Computed values

formula  symmetry  system  functional  result
hexagonal Hf2Ta2Al3 (20-21) surface  P6/mmm, #191  -  DFT (r2SCAN)  electron work function 3.9 eV
monoclinic Cs3AcF6  P2_1/c, #14  -  an optimally tuned hybrid with spin-orbit coupling  computed bandgap energy 10.1 eV
tetragonal Ti2CN  P4/mmm, #123  Pd as a dilute alloying solute  DFT (r2SCAN)  Pd solution energy E_sol 3.53 eV; palladium solution energy E_sol at saturation 4.04 eV; change in crystal volume on incorporating a single palladium impurity 14.7 Å^3
rhombohedral Zr3N (11-23) surface  R-3c, #167  -  DFT (r2SCAN)  energy of hydrogen adsorption with the regularized-restored SCAN (r²SCAN) functional -1.52 eV; *OH adsorption energy ΔE from r2SCAN -3.226 eV; r2SCAN adsorption energy of H relative to that of OH 1.70 eV
orthorhombic Ta5Ru6Rh  Immm, #71  Co as a dilute alloying solute  DFT (r2SCAN)  Co solution energy E_sol 0.01 eV; cobalt solution energy E_sol at saturation 0.01 eV; change in crystal volume on incorporating a single cobalt impurity -1.2 Å^3
orthorhombic KDA  -  -  hybrid DFT (HSE06)  computed minimum direct band gap 6.15 eV
monoclinic Be8Ge8BiAs3P12  C2, #5  -  r2SCANh  E_form -0.3 eV per atom
Hg6Si2O7  C2/m  (010) surface  DFT (r2SCAN)  ionisation energy 5.9 eV